- Pb4Te3S [P4/mmm]: r²SCAN+rVV10 ΔE(VB1–VB2) 0.09 eV